Simulation summary

* PtGe2(110) surface (Pnnm), 16.9 Å thick: HSE density of states within about 0.4 eV of the Fermi level 0.272 states/eV per atom
* Ba6O5F (C2/m): HISS theoretical band gap 0.0 eV
* AgAlSe2O8 (C2/m), Zn substituting for Al, 1 in 4: r²SCAN lattice constant a 8.163 Å, lattice constant b 5.384 Å, lattice constant c 7.150 Å, mean distance from the doped site to its 6 nearest neighbours 2.055 Å, change in volume per atom 0.953 %
* Al4InPAs4(010) surface (Cm), 6.1 Å thick: r²SCAN surface energy 0.9 J/m²
* Ga2SbS4 (I4/m), As substituting for Sb, 1 in 4: GGA-PBEsol substitution energy 0.5 eV
* K2PtH4 (P42/mnm): r²SCAN theoretical smallest direct gap 3.636 eV
* Ga3InK4S8 (P1): GGA-PBEsol electron effective mass 0.35 electron masses
* L10 AlMn, Ta(Mn) center, 1 of 16 replaced: GGA-PBEsol substitution energy 0.9 eV